DFT results

formula, case, functional, remark, result
clean TiN(100), "reaction Ru(dmbd)(CO)3 → Ru(dmbd)(CO)2* + CO* (Ru(dmbd)(CO)3 = tricarbonyl(2,3-dimethylbutadiene)ruthenium) at a full inhibitor layer of ethanol (bound by EtOH → C2H5O* + ½ H2; 6.7 per nm²), less one molecule per cell,, 1.78 nm² cell, gas at 10 Pa", transition-state theory on optB88-vdW//r2SCAN+rVV10, "not checked against measurements; its electronic state is in doubt; the product can fall back, so it assumes a further step that takes 1 s; with estimated vibrations", "log10(net TOF / s⁻¹) at 150 °C, without competing reactions -18.5; log10(net TOF / s⁻¹) at 250 °C, without competing reactions -18.1; log10(net TOF / s⁻¹) at 350 °C, without competing reactions -17.8"
reaction Ru(tmm)* → Ru(CH2C(CH)CH2)* + H* on Ru(10-11), tmm: trimethylenemethane, r2SCAN+rVV10//rev-vdW-DF2, this method puts whole depositions too far uphill, "reaction energy E_rxn, non-interacting separate adsorbates -0.29 eV"